monoclinic Sr$_2$PdBr (P2$_1$/m) by r2SCAN+rVV10 -> spectral reflectance R(λ) at 450 nm 24 %, spectral reflectance R(λ) at 550 nm 27 %, spectral reflectance R(λ) at 633 nm 37 %, spectral reflectance R(λ) at 650 nm 39 %
rhombohedral Mg$_2$Cu$_9$In (R-3m) by r2SCAN meta-GGA -> spectral reflectance R(λ) at 450 nm 61 %, spectral reflectance R(λ) at 550 nm 69 %, spectral reflectance R(λ) at 633 nm 78 %, spectral reflectance R(λ) at 650 nm 80 %
rhombohedral Sc$_4$Ni$_2$CuZn (R-3m) by r2SCAN meta-GGA -> spectral reflectance R(λ) at 450 nm 40 %, spectral reflectance R(λ) at 550 nm 36 %, spectral reflectance R(λ) at 633 nm 33 %, spectral reflectance R(λ) at 650 nm 34 %
Mg3InGa2 (P4/mmm) by r2SCAN meta-GGA -> spectral reflectance R(λ) at 450 nm 82 %, spectral reflectance R(λ) at 550 nm 72 %, spectral reflectance R(λ) at 633 nm 72 %, spectral reflectance R(λ) at 650 nm 72 %
tetragonal NpOS (P4/nmm) by r2SCAN meta-GGA -> spectral reflectance R(λ) at 450 nm 29 %, spectral reflectance R(λ) at 550 nm 29 %, spectral reflectance R(λ) at 633 nm 29 %, spectral reflectance R(λ) at 650 nm 29 %
Zr4AsP2 (Cmcm) by r2SCAN meta-GGA -> spectral reflectance R(λ) at 450 nm 42 %, spectral reflectance R(λ) at 550 nm 48 %, spectral reflectance R(λ) at 633 nm 52 %, spectral reflectance R(λ) at 650 nm 53 %
orthorhombic Rh$_2$PtSb (Immm) by r2SCAN meta-GGA -> spectral reflectance R(λ) at 450 nm 58 %, spectral reflectance R(λ) at 550 nm 60 %, spectral reflectance R(λ) at 633 nm 62 %, spectral reflectance R(λ) at 650 nm 62 %
orthorhombic neodymium diantimonide (NdSb$_2$) (Cmce) by r2SCAN+rVV10 -> spectral reflectance R(λ) at 450 nm 41 %, spectral reflectance R(λ) at 550 nm 41 %, spectral reflectance R(λ) at 633 nm 46 %, spectral reflectance R(λ) at 650 nm 48 %
orthorhombic Ba$_2$Pt$_4$In$_3$ (Cmce) by r2SCAN meta-GGA -> spectral reflectance R(λ) at 450 nm 47 %, spectral reflectance R(λ) at 550 nm 50 %, spectral reflectance R(λ) at 633 nm 52 %, spectral reflectance R(λ) at 650 nm 53 %
orthorhombic ordered Hf$_{0.5}$Zr$_{1.5}$Bi (Cmmm) by r2SCAN meta-GGA -> spectral reflectance R(λ) at 450 nm 47 %, spectral reflectance R(λ) at 550 nm 52 %, spectral reflectance R(λ) at 633 nm 55 %, spectral reflectance R(λ) at 650 nm 56 %
Y2Zn4Al3 (Cmce) by r2SCAN meta-GGA -> spectral reflectance R(λ) at 450 nm 57 %, spectral reflectance R(λ) at 550 nm 59 %, spectral reflectance R(λ) at 633 nm 62 %, spectral reflectance R(λ) at 650 nm 63 %
orthorhombic LaNiCuAl$_5$ (Imm2) by r2SCAN meta-GGA -> spectral reflectance R(λ) at 450 nm 59 %, spectral reflectance R(λ) at 550 nm 62 %, spectral reflectance R(λ) at 633 nm 60 %, spectral reflectance R(λ) at 650 nm 60 %
tetragonal RuRh$_3$ (P4/mmm) by r2SCAN meta-GGA -> spectral reflectance R(λ) at 450 nm 77 %, spectral reflectance R(λ) at 550 nm 81 %, spectral reflectance R(λ) at 633 nm 81 %, spectral reflectance R(λ) at 650 nm 81 %
monoclinic CaY$_5$Te$_6$ (C2/m) by r2SCAN+rVV10 -> spectral reflectance R(λ) at 450 nm 12 %, spectral reflectance R(λ) at 550 nm 13 %, spectral reflectance R(λ) at 633 nm 31 %, spectral reflectance R(λ) at 650 nm 35 %
tetragonal Zr$_{12}$PdZn$_3$ (P4/mmm) by r2SCAN meta-GGA -> spectral reflectance R(λ) at 450 nm 55 %, spectral reflectance R(λ) at 550 nm 63 %, spectral reflectance R(λ) at 633 nm 66 %, spectral reflectance R(λ) at 650 nm 66 %
orthorhombic Y$_2$Pd$_3$Ge$_5$ (Ibam) by r2SCAN meta-GGA -> spectral reflectance R(λ) at 450 nm 51 %, spectral reflectance R(λ) at 550 nm 53 %, spectral reflectance R(λ) at 633 nm 55 %, spectral reflectance R(λ) at 650 nm 56 %